Q: What does r2SCAN+rVV10 give for the reaction O-H* + Mo(C6H6)2 → O-Mo(C6H6)(C6H6·H)* at a full inhibitor layer of acetic acid (bound by AcOH + OH* → C2H3O2* + H2O; 3.4 per nm²) on amorphous SiO2 surface bearing 4.1 OH groups per nm² (1.45 nm² surface unit cell) (remark: one patch of a glass that a learned potential made; the slab has a lower form)?
A: The d_TS(H–C), reacting atoms is 1.38 Å, the d_TS(Mo–O), reacting atoms is 2.62 Å, the d_TS(O–H), reacting atoms is 1.30 Å and the d_TS(Mo–C), reacting atoms is 2.31 Å.

Task: estimate the r2SCAN+rVV10 result for the reaction O-H* + Hf(MeCp)2Me2 → O-Hf(MeCp)2Me* + CH4 (Hf(MeCp)2Me2 = dimethylbis(methylcyclopentadienyl)hafnium) at a full inhibitor layer of (dimethylamino)trimethylsilane (bound by SiMe3(NMe2) + H* → SiC3H9* + C2H7N; 2.5 per nm²) on amorphous HfO2 with 6.7 OH per nm² (1.19 nm² cell) (remark: a surface atom is drawn up, over an unknown barrier; an unconfirmed saddle; one patch of a glass that a learned potential made).
Answer: d_TS(H–C), reacting atoms 1.40 Å, d_TS(Hf–O), reacting atoms 2.50 Å, d_TS(O–H), reacting atoms 1.22 Å and d_TS(Hf–C), reacting atoms 2.45 Å